## dissociative electron capture by gaseous MoH<sub>5</sub> to give MoH<sub>4</sub>⁻ and atomic hydrogen
ωB97M-V//ωB97X-D3(BJ) results
remark: not checked against measurements
thermochemical threshold at 0 K: 0.80 eV

## reaction ZrClI(g) + e⁻ → ZrCl⁺(g) + I(g) + 2e⁻
B2GP-PLYP-D3(BJ)//ωB97X-D3(BJ) results
remark: not checked against measurements
thermochemical threshold at 0 K: 10.55 eV

## gas-phase dissociative ionization e⁻ + CoCp(CO)(NH3) → Co(CO)(NH3)⁺ + Cp + 2 e⁻
B2GP-PLYP-D3(BJ)//ωB97X-D3(BJ) results
remark: not checked against measurements; a ground state's spin is unsure; spin-contaminated
thermochemical threshold at 0 K: 8.05 eV

## the gas-phase ion-pair formation e⁻ + CHF2CF2CHF2 → CHF2CF2CHF⁺ + F⁻ + e⁻, parent molecule: 1,1,2,2,3,3-hexafluoropropane
B2GP-PLYP-D3(BJ)//ωB97X-D3(BJ) results
remark: not checked against measurements
thermochemical threshold at 0 K: 10.80 eV

## gas-phase ion-pair process e⁻ + TaF(NH<sub>2</sub>) → TaF⁺ + NH<sub>2</sub>⁻ + e⁻
r2SCAN-D4//ωB97X-D3(BJ) results
remark: not checked against measurements; a ground state's spin is unsure
thermochemical threshold at 0 K: 11.54 eV

## gas-phase negative ion formation via e⁻ + TaO(OH)<sub>3</sub> → Ta(OH)<sub>3</sub> + O⁻
CCSD(T)//ωB97X-D3(BJ) results
remark: not checked against measurements
thermochemical threshold at 0 K: 6.65 eV

## gas-phase dissociative electron attachment e⁻ + EtNH2 → NH2CH2CH2⁻ + H, parent molecule: ethylamine
CCSD(T)//ωB97X-D3(BJ) results
remark: not checked against measurements
thermochemical threshold at 0 K: 4.01 eV

## gas-phase dissociative ionization e⁻ + SiF2(NEt2) → SiF(NEt2)⁺ + F + 2 e⁻
ωB97M-V//ωB97X-D3(BJ) results
remark: not checked against measurements
thermochemical threshold at 0 K: 12.84 eV

## gas-phase dissociative electron attachment e⁻ + nBuSH → CH3CH2CH2CH2S + H⁻, parent molecule: 1-butanethiol
r2SCAN-D4//ωB97X-D3(BJ) results
remark: not checked against measurements
thermochemical threshold at 0 K: 2.87 eV

## the gas-phase dissociative electron attachment e⁻ + GeHI3 → GeI3⁻ + H
B2GP-PLYP-D3(BJ)//ωB97X-D3(BJ) results
remark: not checked against measurements
thermochemical threshold at 0 K: -0.83 eV

## gas-phase ion-pair formation e⁻ + Hf(SiMe3)Cl3 → Hf(SiMe3)Cl2⁺ (rearranged) + Cl⁻ + e⁻
B2GP-PLYP-D3(BJ)//ωB97X-D3(BJ) results
remark: not checked against measurements
thermochemical threshold at 0 K: 8.11 eV

## gas-phase DEA reaction e⁻ + RhI → Rh⁻ + I
CCSD(T)//ωB97X-D3(BJ) results
remark: not checked against measurements; includes a large, rough spin-orbit shift; an atom's spin-orbit lowering may be too small
thermochemical threshold at 0 K: 1.44 eV